Calculated properties

We ran PBE on Sn2GeSi [R3m] (-1.2% uniaxial strain along [11-20]) and found that its mean lateral strain ε_lat is 0.333 %.
When the gallium aluminum antimonide GaAl2Sb3 [P3m1] (-2.4% axial strain in the [0001] direction) is calculated with PBE, the mean lateral strain ε_lat is 0.492 %.
When ordered FeSe0.5Te0.5 [P-6m2] (+3% axial strain in the [1-100] direction) is calculated with PBEsol, the mean lateral strain ε_lat is -0.804 %.
When manganese(II) selenide (MnSe) [P63/mmc] (-0.5% axial strain in the [0001] direction) is calculated with PBEsol, the mean lateral strain ε_lat is 0.152 %.
We ran PBEsol on HfZrTiGeO8 [I-4] (-0.75% uniaxial strain along [001]) and found that its mean lateral strain ε_lat is 0.167 %.
When Li2SnN2 [P-3m1] (+1.5% uniaxial strain along [0001]) is calculated with PBEsol, the mean lateral strain ε_lat is -0.196 %.
We ran PBEsol on hexagonal GdCu5 (-1% axial strain in the [11-20] direction) and found that its mean lateral strain ε_lat is 0.359 %.
We ran PBEsol on BaCdAsF [P4/nmm] (+2% axial strain in the [001] direction) and found that its mean lateral strain ε_lat is -0.503 %.
We ran PBE on the calcium lead titanium oxide CaPbTi2O6 [P4mm] (-0.75% axial strain in the [110] direction) and found that its mean lateral strain ε_lat is 0.421 %.
We ran rev-vdW-DF2 on GeBi2Sb2Te7 [P-3m1] (-3% axial strain in the [11-20] direction) and found that its mean lateral strain ε_lat is 0.941 %.
We ran PBEsol on ordered Cd0.25Zn0.75O [P3m1] (+3% axial strain in the [0001] direction) and found that its mean lateral strain ε_lat is -1.082 %.
We ran rev-vdW-DF2 on h-BN [P63/mmc] (+3% uniaxial strain along [1-100]) and found that its mean lateral strain ε_lat is -0.206 %.
We ran PBEsol on B6O [R-3m] (+1.6% uniaxial strain along [1-100]) and found that its mean lateral strain ε_lat is -0.244 %.
When WSSe [P-3m1] (-1.2% axial strain in the [1-100] direction) is calculated with PBE+D3(BJ), the mean lateral strain ε_lat is 0.203 %.
We ran PBE on 21R-silicon carbide (+1.5% axial strain in the [0001] direction) and found that its mean lateral strain ε_lat is -0.120 %.
When GeSnBr2I2 [R3m] (-1.2% axial strain in the [1-100] direction) is calculated with rev-vdW-DF2, the mean lateral strain ε_lat is 0.361 %.
We ran PBE+D3(BJ) on Bi2Sb2Se3Te3 [R3m] (-2% axial strain in the [1-100] direction) and found that its mean lateral strain ε_lat is 0.671 %.
When InGaAl2Sb4 [P-4m2] (-2% uniaxial strain along [110]) is calculated with PBE, the mean lateral strain ε_lat is 0.661 %.
We ran PBE on CrN [I4/mmm] (-1.6% uniaxial strain along [110]) and found that its mean lateral strain ε_lat is 0.262 %.
When ordered Sn0.5Si0.5C [P3m1] (-2% axial strain in the [0001] direction) is calculated with PBEsol, the mean lateral strain ε_lat is 0.327 %.
When CoNiCu intermetallic [P3m1] (-1% axial strain in the [1-100] direction) is calculated with PBE, the mean lateral strain ε_lat is 0.313 %.
When stannite-type CuZn2GaS4 (-1.5% axial strain in the [001] direction) is calculated with PBEsol, the mean lateral strain ε_lat is 0.576 %.
We ran PBEsol on the mercury tin nitride HgSnN2 [R3m] (-2.4% axial strain in the [11-20] direction) and found that its mean lateral strain ε_lat is 0.902 %.
We ran PBEsol on RbCuTiN2 [P-4m2] (+0.75% uniaxial strain along [001]) (remark: doubtful) and found that its mean lateral strain ε_lat is -0.112 %.